Simulation summary

Compound	Symmetry	Theory	Result
CaLaIr$_4$Ga$_4$	P4/mmm, No. 123	r2SCAN meta-GGA	volumetric mass density 11.01 g/cm³; energy above the convex hull of competing phases 8 meV/atom; atomisation energy per atom 5.32 eV per atom; DOS(E$_F$) 0.53 per eV per atom
Mg3Hg2Se5	I-4m2	r2SCAN+rVV10	volumetric mass density 5.31 g/cm³; energy above the convex hull of competing phases 32 meV/atom; atomisation energy per atom 3.00 eV per atom
Cu9Se8	R3m	r2SCAN+rVV10	volumetric mass density 6.11 g/cm³; energy above the convex hull of competing phases 24 meV/atom; atomisation energy per atom 3.62 eV per atom; DOS(E$_F$) 0.73 per eV per atom
ZrZnAl$_2$	P4/mmm, No. 123	r2SCAN meta-GGA	volumetric mass density 5.23 g/cm³; energy above the convex hull of competing phases -15 meV/atom; atomisation energy per atom 4.10 eV per atom; DOS(E$_F$) 0.23 per eV per atom
ZnTa$_2$N$_4$	Fd-3m, No. 227	r2SCAN meta-GGA	volumetric mass density 9.66 g/cm³; energy above the convex hull of competing phases 30 meV/atom; atomisation energy per atom 6.21 eV per atom
SrMg$_5$	P6$_3$/mmc, No. 194	r2SCAN meta-GGA	volumetric mass density 2.07 g/cm³; energy above the convex hull of competing phases 30 meV/atom; atomisation energy per atom 1.77 eV per atom; DOS(E$_F$) 0.45 per eV per atom
YInTe$_3$	Cmc2$_1$, No. 36	rev-vdW-DF2	volumetric mass density 5.43 g/cm³; energy above the convex hull of competing phases 30 meV/atom
Rh$_4$GaSi$_3$	R3, No. 146	r2SCAN meta-GGA	volumetric mass density 8.89 g/cm³; energy above the convex hull of competing phases 43 meV/atom; atomisation energy per atom 5.60 eV per atom; DOS(E$_F$) 0.58 per eV per atom
Hg$_8$Zn$_3$FeTe$_{12}$	P1, No. 1	r2SCANh	volumetric mass density 7.15 g/cm³; energy above the convex hull of competing phases 12 meV/atom
Rh$_2$Cd$_2$B	Cmcm, No. 63	r2SCANh	volumetric mass density 10.23 g/cm³; energy above the convex hull of competing phases -22 meV/atom
ordered Ba$_{0.125}$Sr$_{0.875}$Ta$_4$O$_{11}$	P312, No. 149	r2SCAN meta-GGA	volumetric mass density 7.84 g/cm³; energy above the convex hull of competing phases 1 meV/atom; atomisation energy per atom 7.27 eV per atom
Mn$_3$Fe$_3$Cu$_2$	Pmmm, No. 47	r2SCAN meta-GGA	volumetric mass density 7.59 g/cm³; energy above the convex hull of competing phases 176 meV/atom; atomisation energy per atom 3.82 eV per atom; DOS(E$_F$) 0.71 per eV per atom
Sr2IrZn	R3m	r2SCAN+rVV10	volumetric mass density 5.62 g/cm³; energy above the convex hull of competing phases -20 meV/atom; atomisation energy per atom 3.60 eV per atom; DOS(E$_F$) 0.83 per eV per atom
SbB$_3$O$_6$	C2, No. 5	r2SCAN meta-GGA	volumetric mass density 3.76 g/cm³; energy above the convex hull of competing phases -26 meV/atom; atomisation energy per atom 6.10 eV per atom
Ca$_4$OsN$_4$	P-1, No. 2	r2SCAN meta-GGA	volumetric mass density 4.94 g/cm³; energy above the convex hull of competing phases 92 meV/atom; atomisation energy per atom 4.74 eV per atom; DOS(E$_F$) 0.10 per eV per atom
Sc$_4$N$_3$	C2/m, No. 12	r2SCAN meta-GGA	volumetric mass density 3.97 g/cm³; energy above the convex hull of competing phases 12 meV/atom; atomisation energy per atom 6.23 eV per atom; DOS(E$_F$) 0.31 per eV per atom
Y$_7$Ni$_4$ScF$_{32}$	Cm, No. 8	r2SCAN+U	volumetric mass density 4.46 g/cm³; energy above the convex hull of competing phases 53 meV/atom
CrNi6Sn	P-6m2	r2SCAN meta-GGA	volumetric mass density 9.16 g/cm³; energy above the convex hull of competing phases 62 meV/atom; atomisation energy per atom 4.34 eV per atom; DOS(E$_F$) 1.01 per eV per atom
Ta$_2$W$_3$Mo$_2$	R-3m, No. 166	r2SCAN meta-GGA	volumetric mass density 16.08 g/cm³; energy above the convex hull of competing phases 12 meV/atom; atomisation energy per atom 7.43 eV per atom; DOS(E$_F$) 0.39 per eV per atom
Sr$_2$Ag$_5$In$_3$	Ibam, No. 72	r2SCAN meta-GGA	volumetric mass density 7.10 g/cm³; energy above the convex hull of competing phases 43 meV/atom; atomisation energy per atom 2.80 eV per atom; DOS(E$_F$) 0.44 per eV per atom
W$_{23}$TcN$_{48}$	C222, No. 21	r2SCAN meta-GGA	volumetric mass density 5.57 g/cm³; energy above the convex hull of competing phases 190 meV/atom; atomisation energy per atom 6.09 eV per atom; DOS(E$_F$) 0.11 per eV per atom
TaPd8	I4/mmm	OFR2	volumetric mass density 12.88 g/cm³; DOS(E$_F$) 0.69 per eV per atom
Tl$_2$LaAg$_2$Te$_4$	C2/m, No. 12	r2SCAN+rVV10	volumetric mass density 7.57 g/cm³; energy above the convex hull of competing phases 37 meV/atom; atomisation energy per atom 3.48 eV per atom; DOS(E$_F$) 0.43 per eV per atom
MgRuSb	F-43m, No. 216	r2SCAN+rVV10	volumetric mass density 6.96 g/cm³; energy above the convex hull of competing phases 209 meV/atom; atomisation energy per atom 3.91 eV per atom; DOS(E$_F$) 0.61 per eV per atom